Within r2SCAN, tetragonal FeRhIr2 in P4/mmm is found to have an absorption of a small sphere in water (400 to 700 nm) of 7.3 μm²/μm³ and an absorption of a small sphere in water (700 to 1350 nm) of 2.1 μm²/μm³.
tetragonal BaNiZn2Ga in P4/mmm was studied in r2SCAN, where its colour CIELAB (L*) equals 80, its colour CIELAB (a*) equals -2, its colour CIELAB (b*) equals -2 and its colour CIELAB (C*) equals 3.
Within r2SCAN, tetragonal V3NiRu4 in I4/mmm is found to have a wavelength (dip in reflectance) of 500 nm and a reflectance (dip in reflectance) of 63 %.
Within r2SCAN+rVV10, monoclinic Rb3NaTl2Cl6 in C2/m is found to have a mean Bader basin volume (Rb) of 28.2 Å³, a mean Bader basin volume (Na) of 10.2 Å³, a mean Bader basin volume (Tl) of 32.4 Å³ and a mean Bader basin volume (Cl) of 36.5 Å³.
Cs2RbPdF6 in I4/mmm was studied in r2SCAN, where its computed band gap equals 1.16 eV.
Within r2SCAN, orthorhombic Cr(SH)S in Pnma is found to have a magnetisation of 0.58 T.
orthorhombic SrY3Se4 in Cmmm was studied in r2SCAN+rVV10, where its resistivity times mean free path along worst axis equals 17.6 ×10⁻¹⁶ Ω m².
GaAl7O12 in R-3 was studied in r2SCAN+SOC, where its valence spin splitting equals 0.00 meV, its valence spin splitting coefficient α equals 0.00 eV Å, its conduction spin splitting equals 0.00 meV and its conduction spin splitting coefficient α equals 0.00 eV Å.